Simulation summary

r2SCAN+rVV10 predicts that SnS (space group Ama2) has an E_f of -0.5 eV per atom. Experiment gives SnS (Pnma) a formation enthalpy of -100 kJ/mol, or -0.5182 eV/atom (298 K).
DFT (r2SCAN) predicts that LaTiN2 (space group P4/nmm) has an E_f of -1.7 eV per atom.
DFT (r2SCAN) gives F₆HfHg₂ (space group R3m) an E_f of -2.7 eV per atom.
DFT (PBEsol) gives KSc3Bi2Te2 (space group R-3m) an E_f of -1.0 eV per atom.
DFT (r2SCAN) predicts that H₆IrK₂ (space group Fm3̄m) has an E_f of -0.2 eV per atom.
DFT (r2SCAN) gives LiO₈TbW₂ (space group P1) an E_f of -2.7 eV per atom.
r2SCAN+rVV10 gives BiPd₂Th₂ (space group P4/mbm) an E_f of -0.9 eV per atom.
DFT (r2SCAN) gives K2LiTlF6 (space group I4/m) an E_f of -2.7 eV per atom.